First-principles data

| Compound | Space group | Method | Reflectance (450 nm) [%] | Reflectance (550 nm) [%] | Reflectance (633 nm) [%] | Reflectance (650 nm) [%] |
|---|---|---|---|---|---|---|
| Pd4Pt3P2 | P-1 | r2SCAN | 49 | 52 | 56 | 56 |
| Sc5HfRh6 | Cmmm | r2SCAN | 31 | 40 | 55 | 57 |
| Ba4AgAuO | Cmcm | r2SCAN | 23 | 38 | 53 | 53 |
| CaNiC2 | Amm2 | r2SCAN | 34 | 40 | 42 | 42 |
| HfGa2Al3 | P-4m2 | r2SCAN | 55 | 60 | 62 | 61 |
| Sc2PdPt3Si4 | P-4m2 | r2SCAN | 45 | 44 | 45 | 44 |
| TiGe | Pnma | r2SCAN | 41 | 47 | 52 | 53 |
| Mn2Te3 | P63/mcm | r2SCAN | 39 | 40 | 45 | 47 |
| Ba3AsBr2 | Immm | r2SCAN+rVV10 | 18 | 17 | 12 | 11 |
| CaIr4Ge2 | P42/mnm | r2SCAN | 55 | 52 | 52 | 53 |
| MgTi2Ta | P4/mmm | r2SCAN | 49 | 54 | 59 | 59 |
| Ni3PtN | Pm-3m | r2SCAN | 42 | 49 | 56 | 57 |
| Sc2RhAu6 | C2/m | r2SCAN | 50 | 56 | 54 | 53 |
| Mg6Ga5N | R-3c | r2SCAN | 60 | 58 | 56 | 56 |
| LaAu8Ga4 | I4/mmm | r2SCAN | 61 | 70 | 75 | 76 |
| Sc2Pt2Al | C2/c | r2SCAN | 42 | 47 | 54 | 55 |
| silver antimony selenide | Cm | r2SCAN+rVV10 | 47 | 58 | 59 | 58 |
| LaGa2Al3 | C2/m | r2SCAN | 65 | 65 | 67 | 67 |
| La3Pd | Pnma | r2SCAN | 56 | 66 | 69 | 69 |
| BaHg | Pm-3m | r2SCAN | 69 | 63 | 63 | 63 |
| PdPtSe4 | P2/m | r2SCAN+rVV10 | 60 | 58 | 56 | 55 |
| Pd2Cu5Ag | I4/mmm | r2SCAN | 55 | 61 | 66 | 66 |
| YScCTe | P-6m2 | r2SCAN | 28 | 41 | 39 | 39 |
| CrSi2-type HfSn2 | - | r2SCAN | 56 | 55 | 59 | 60 |